At the HSE06+SOC level, conduction electrons in orthorhombic MgSnN2 shows a S at carrier concentration 1e+18 cm⁻³ and T = 900 K of -434 uV/K, a S at carrier concentration 1e+19 cm⁻³ and T = 900 K of -242 uV/K and a S at carrier concentration 1e+20 cm⁻³ and T = 900 K of -90 uV/K.
At the r²SCAN level, BaGa2As2O7 (space group R32) shows a mean Ba on-site force constant of 75 N/m, a mean Ga on-site force constant of 393 N/m, a mean As on-site force constant of 415 N/m and a mean O on-site force constant of 244 N/m.
According to r2SCAN+SOC, MgGeSb2 (space group I-42d) (remark: The undoped crystal's own electrons and holes change the coefficient by 10 μV/K or more up to 10¹⁸ per cm³ at 600 K and up to 10¹⁹ at 900 K, and the second set's often at heavier doping and lower temperature too. Those values hang on the gap, and on giving electrons and holes the same relaxation time. r2SCAN usually makes a gap too narrow. HSE06 gives these bands a gap of 0.87 eV) has a Seebeck tensor component Saa at 300 K without doping of -260 uV/K, a Seebeck tensor component Saa at 600 K without doping of -129 uV/K, a Seebeck tensor component Saa at 900 K without doping of -73 uV/K, an undoped thermopower at 300 K with ∇T along c of 330 uV/K, an undoped thermopower at 600 K with ∇T along c of 21 uV/K and an undoped thermopower at 900 K with ∇T along c of -9 uV/K.
At the r2SCAN+rVV10 level, AsF5 (space group P63/mmc) shows a vibrational Helmholtz free energy at 50 K of 62 meV/atom, a vibrational Helmholtz free energy at 100 K of 57 meV/atom, a vibrational Helmholtz free energy at 200 K of 39 meV/atom, a vibrational Helmholtz free energy at 298 K of 14 meV/atom, a vibrational Helmholtz free energy at 600 K of -100 meV/atom and a vibrational Helmholtz free energy at 1000 K of -307 meV/atom.
At the r²SCAN level, BaLa2Ta2N6 (space group I4/mmm) (temperature: 300 K) shows a phonon frequency below which 50% of the heat is carried for a grain size of 100 nm of 101 cm-1 and a phonon frequency below which 90% of the heat is carried for a grain size of 100 nm of 450 cm-1.
At the r2SCAN+U and HSE06 level, CoRhF6 (space group P-1) shows a maximum polar-mode LO frequency ωLO of 664 cm-1.
At the r²SCAN level, Ca2CuAlO5 (space group Ima2) (temperature: 600 K) shows a phonon frequency below which 50% of the heat is carried for a grain size of 100 nm of 90 cm-1 and a phonon frequency below which 90% of the heat is carried for a grain size of 100 nm of 463 cm-1.
At the r²SCAN level, Ca2La3Sb3O14 (space group R-3m) shows a Froehlich coupling parameter of the electron polaron of 1.99, an electron polaron binding energy of 124 meV, a conduction-band polaron mass of 0.64 m_0 and an average LO phonon energy of 60 meV.